Simulation summary

r²SCAN+U gives FeH4Mo2NO8 (space group Pnma) a computed Eg of 2.85 eV.
DFT (r2SCAN) predicts that the (211) surface of LiTa3N4 (space group Pnnm) has an E_surf of 2.26 J m⁻².
r²SCAN+U gives Cu2NiO5Te (space group C2/m) (remark: the magnetic order is undecided) a maximum magnetic moment on an individual atom of 1.68 Bohr magnetons, a magnetisation μ0M of 0.00 T and an energy advantage of parallel spin alignment over the best alternative arrangement of -0.8 meV per magnetic atom.
DFT (r2SCAN) predicts that the B3LaMnSi (112) surface (space group I4/mmm) has an E_surf of 1.64 J m⁻².
r²SCAN+rVV10 predicts that BiGa5P4 (space group Pca21) has an atomic volume of 21.6 A^3/atom.
r²SCAN+U predicts that Mg3O5V2 (space group R-3m) has an energy above the lowest-energy combination of other phases of 4 meV per atom.
When Sn (I41/amd) is measured, the density is 7.3 g/cm³ (A5, 298 K) and the cohesive energy is 3.13 eV per atom. DFT (r2SCAN) gives white tin (tin) a mass density of 7.15 g/cm³, an energy above the lowest-energy combination of other phases of 126 meV per atom, an E_coh per atom of 3.13 eV/atom and a N(EF) of 0.44 per eV per atom.
DFT (r2SCAN) gives O6PdSb2 (space group P-31m) a formation energy per atom of -1.22 eV/atom.
DFT (r2SCAN) gives BiMo2Nb4W (space group Pmmm) a shear modulus μ of 70 GPa and an E of 188 GPa.
r²SCAN+U gives MoO5V2 (space group Cmcm) a magnetic moment of 0.75 μ_B/atom.
hybrid DFT (HSE06) predicts that Fe2MoO6 (space group R3m) has a computed Eg (direct) of 3.49 eV, a mass density of 4.10 g/cm³ and an energy above the lowest-energy combination of other phases of 77 meV per atom.
r²SCAN+rVV10 predicts that Ta7BiP (space group Pmmn) has a mass density of 14.72 g/cm³, an energy above the lowest-energy combination of other phases of 114 meV per atom, an E_coh per atom of 7.36 eV/atom and a N(EF) of 0.73 per eV per atom.
DFT (r2SCAN) predicts that As4Fe3Hf (space group Pm) has a magnetic moment of 0.00 μ_B/atom.
r²SCAN+rVV10 gives AlPSc (space group I4/mmm) an atomic volume of 20.7 A^3/atom.
r²SCAN+U gives the Mg4Mn3NiO8 (021) surface (space group C2/m) an E_surf of 1.69 J m⁻².
DFT (r2SCAN) predicts that CMn3Ta (space group Pm-3m) has a maximum magnetic moment on an individual atom of 2.24 Bohr magnetons, a magnetisation μ0M of 0.13 T and a magnitude of the spin polarisation P at the Fermi energy of 14 %.
r²SCAN+rVV10 predicts that GeTeSe (space group F-43m) has a magnetic moment of 0.00 μ_B/atom.
DFT (r2SCAN) predicts that F6SrTe (space group P21/c) has an atomic volume of 14.3 A^3/atom.
DFT (r2SCAN) gives Pt9Si (space group P4/nmm) a formation energy per atom of -0.21 eV/atom.
DFT (r2SCAN) predicts that Mg2ZrCr (space group P4/nmm) has a maximum magnetic moment on an individual atom of 2.80 Bohr magnetons, a magnetisation μ0M of 0.00 T and a magnitude of the spin polarisation P at the Fermi energy of 0.00 %.
r²SCAN+rVV10 gives AgBiCdSnSr2 (space group P3m1) a mass density of 6.96 g/cm³, an energy above the lowest-energy combination of other phases of 15 meV per atom, an E_coh per atom of 3.07 eV/atom and a N(EF) of 0.01 per eV per atom.
DFT (r2SCAN) predicts that AsBaGeMnZn2 (space group Cmcm) has an atomic volume of 21.6 A^3/atom.
r²SCAN+DMFT at 600 K with a fixed double counting predicts that Co3Si5 (space group R-3m) (double counting: fixed, bands: r2scan, kelvin: 600) has a proportion of states on the magnetic ions at the poorer edge of the DMFT band gap, defined as 0 if the gap is absent or set by a broad band of 0.00 %.
DFT (PBEsol) gives CoNi (space group P-6m2) a bulk modulus B0 of 238 GPa.
r²SCAN+rVV10 predicts that the (0001) surface of Zr2N2Te (space group P63/mmc) has an E_surf of 0.94 J m⁻².
DFT (r2SCAN) predicts that Tl5Gd3O12 (space group P-3m1) has a formation energy per atom of -1.84 eV/atom.
DFT (r2SCAN) predicts that Mo7S8 (space group P-1) has a formation energy per atom of -0.72 eV/atom.
DFT (PBEsol) gives the (10-11) surface of Zr3Ta2N4 (space group P63/mmc) an electron work function of 3.24 eV.
r²SCAN+rVV10 predicts that the InSbSn2 (101) surface (space group Pmmn) has an E_surf of 0.68 J m⁻².
DFT (r2SCAN) gives the AlFe8 (2-1-13) surface (space group R-3) an E_surf of 2.43 J m⁻².
DFT (r2SCAN) gives FeSi-type ruthenium monosilicide (space group P213) a magnetic moment of 0.00 μ_B/atom.
r²SCAN+rVV10 gives Cu2Se3 (space group P21/m) a mass density of 5.54 g/cm³, an energy above the lowest-energy combination of other phases of 65 meV per atom, an E_coh per atom of 3.37 eV/atom and a N(EF) of 0.21 per eV per atom.